formula	space group	case	experiment	method	remark	result
CsRbAgAs	No. 11	-	-	HSE06 hybrid DFT	-	volume 36 Å³ per atom
YNi2C2	No. 70	-	-	r2SCAN meta-GGA	-	formation energy -0.1 eV per atom
MoRuGe	No. 187	-	-	r2SCAN meta-GGA	-	bulk modulus 251 GPa
Ca4Hf3O10	No. 139	-	-	MS2	-	calculated band gap 3.8 eV
Mn3CoGa4	P4/mmm	+2% biaxial strain in the (110) plane	-	DFT (PBEsol)	-	net magnetic moment 0.9 μB per atom
chalcopyrite copper indium ditelluride	-	-2.25% uniaxial strain along [001]	unstrained CuInTe2 (chalcopyrite, I-42d): band gap 0.95 eV (298 K)	r²SCAN0	-	calculated band gap 1.8 eV
Pd9InSn2	P4/mmm	on the lattice of Ni9InSn2	-	DFT (PBEsol)	-	mean distance to the nearest neighbour 2.595 Å; mean distance from the Pd site to its 12 nearest neighbours 2.601 Å
Fe4Pt6CoNi	No. 123	at 8 GPa	-	r2SCAN meta-GGA	-	volume 13 Å³ per atom
Cd4Pd2GaAl	P-6m2	+2.4% biaxial strain in the (0001) plane	-	r2SCAN meta-GGA	-	strain normal to the (0001) plane -1.656 %
HgPb4S3Se2	No. 139	-	-	PBE0	-	calculated band gap 1.5 eV
Ti5W4Ir	No. 123	-	-	PET-OMAD-S (machine-learned potential)	-	bulk modulus 190 GPa
Hf2Mn4Al3	No. 164	spins alternating (11-20) planes	-	DFT (PBEsol)	-	density 8.756 g/cm³; mean distance to the nearest neighbour 2.472 Å
Ag2HgBr2I2	No. 1	-	-	GFN1-xTB (tight binding)	-	bulk modulus 12 GPa
Y2Si2Se7	No. 12	-	-	DFT-LDA	doubtful: the gap is so narrow that the bands may be inverted	hole mass (harmonic mean over directions) 0.378 m_e
Rb2Sc2Bi2Te	No. 139	on the lattice of Rb2Sc2Bi2Se	-	r2SCAN meta-GGA	-	density of states within about 0.2 eV of the Fermi level 0.196 states/eV per atom
Cu2HgGeSeTe3	No. 8	on the lattice of Cu2HgGeSTe3	-	r2SCAN meta-GGA	-	density of states within about 0.2 eV of the Fermi level 0.041 states/eV per atom
SeOH2	No. 29	-	-	r²SCAN+D3(BJ)	-	mean electron effective mass 0.45 electron masses
SbInO3	No. 62	-	-	HSE06 hybrid DFT	-	calculated smallest direct gap 3.038 eV
TiCo7	No. 187	-	-	DFT (PBEsol)	doubtful	transverse speed of sound in a polycrystal 3.284 km/s; elastic Debye temperature 495.6 K
TiSn3SSe7	No. 156	-	-	r²SCANh	-	calculated band gap 0.8 eV
V2WSiGe5	No. 1	-	-	r2SCAN meta-GGA	-	density of states within about 0.2 eV of the Fermi level 0.440 states/eV per atom
Co3Zn	No. 44	-	-	r2SCAN meta-GGA	doubtful: it includes the strain energy of another functional's geometry	formation energy 0.1 eV per atom
Nb8CuNi3Ag12	R-3m	-	-	DFT (PBEsol)	-	density of states within about 0.4 eV of the Fermi level 1.278 states/eV per atom; spin polarisation near the Fermi level -9.86 %; largest spin moment on one atom 0.418 μB
HfZrAg	No. 107	-	-	r2SCAN meta-GGA	-	bulk modulus 115 GPa
Ti2NbCo8Al	No. 69	-1% biaxial strain in the (001) plane	-	r2SCAN meta-GGA	-	lattice constant a 6.832 Å; lattice constant b 7.243 Å; lattice constant c 22.41 Å; density 8.231 g/cm³; mean distance to the nearest neighbour 2.466 Å; shortest distance from Nb to its first shell of neighbours 2.449 Å
Ag2TcF6	No. 164	on the lattice of Na2TcF6	-	WC	doubtful: the average over energy may be far from the value at the Fermi level itself, and can even change the other way	density of states within about 0.2 eV of the Fermi level 1.602 states/eV per atom
Ga2AlSb2P	No. 44	-	-	HSE06 hybrid DFT	-	calculated band gap 1.3 eV
Hf2CrNi	No. 123	-	-	DFT-LDA	-	net magnetic moment 0.2 μB per atom
Pt3Al5	No. 65	-	-	DFT (PBEsol)	-	elastic Debye temperature 315.4 K
Ti7Sn	No. 139	-	-	DFT (PBEsol)	-	elastic constant C13 106.2 GPa; elastic constant C33 120.0 GPa; elastic constant C44 53.59 GPa; largest spin moment on one atom 0.304 μB; Poisson's ratio (Hill average) 0.395; longitudinal speed of sound in a polycrystal 5.140 km/s
carborundum	No. 156	-	SiC (4H, P63mc): band gap 3.26 eV (indirect)	GW (G0W0 from r²SCAN)	-	calculated band gap 2.7 eV
antifluorite dimagnesium germanide	-	-	shear modulus 46.8 GPa (Voigt average from measured stiffnesses), C11 117.9 GPa, C12 23 GPa, C44 47 GPa (single crystal, 298 K, adiabatic)	SevenNet-0 (machine-learned potential)	-	shear modulus (Hill average) 20.10 GPa; Young's modulus (Hill average) 52.88 GPa; elastic constant C11 76.39 GPa; elastic constant C12 33.46 GPa; elastic constant C44 19.24 GPa; Poisson's ratio (Hill average) 0.316